DFT results

compound	symmetry	system	functional	calculated bandgap [eV]	experiment
tetragonal barium strontium gallium oxide BaSr2GaO	P4/mmm	-	HSE06	0.00	-
MgCu4P2	P42/mnm	-2.4% biaxial strain in the (001) plane	HSE06	0.00	-
orthorhombic intermetallic CoPt2	Immm	-	r2SCAN	0.00	-
monoclinic barium monoaluminate	C2	uniaxial [001] strain of -3.6%	HISS	6.85	unstrained BaAl2O4 (P63): band gap 5.8 eV (approximate)
MgCdZn2O4	Pmm2	-	LDA	0.66	-
trigonal lithium mercury bismuth fluoride LiHgBiF6	P3	-	HSE06	4.74	-
cubic intermetallic Ti3Ir	Fm-3m	-	HSE12s	0.00	Ti3Ir (A15, Pm-3n): band gap 0 eV (a metal, no gap)
trigonal Ca3STe2	P-3m1	-	MGGAC	2.27	-
BiInSb2S6	Cm	at 4 GPa	RS-DDH+SOC	0.78	-
Sn2TaNbO7	Cm	+1% uniaxial strain along [001]	DD-RSH-CAM	3.06	-
B3AlAsSb3	R3m	on the lattice of B3AlPSb3	rSCAN	0.00	-
tetragonal intermetallic ScMnAu4	P4/mmm	-	rVV10	0.00	-
rhombohedral Ga5N2AsSb2	R3m	-	HSE06	0.00	-
trigonal platinum gold nickel silicide PtAuNi2Si2	P3m1	-	AM05	0.00	-
monoclinic calcium zinc silicide CaZnSi	C2/m	-	N12	0.00	-
rhombohedral Be2Cd2S3Se	R3m	-	HSE06	2.65	-
tetragonal intermetallic CoPt5Ni2	I4/mmm	-	HSEsol	0.00	-
zincblende indium(III) phosphide	F-43m	-	AM05	0.58	band gap 1.35 eV (cubic (-43m))
cubic intermetallic Nb2VMo	Fm-3m	-	BEEF-vdW	0.00	-
tetragonal intermetallic In3Au4Zn	P4/mmm	fixed Mg3Au4Zn cell	PBEsol	0.00	-
monoclinic Al2AgS3I	Cm	-	r2SCAN+D3(BJ)-ATM+SOC	2.35	-
tetragonal HfAg2LiNaS4	P-42m	-	DSH	3.76	-
orthorhombic intermetallic WPt4Pd	Pmmm	-	BLYP	0.00	-
monoclinic barium strontium calcium oxide Ba2SrCaO4	P2/m	sheared by +1.8% between the [100] and [010] axes	PBEsol	2.25	-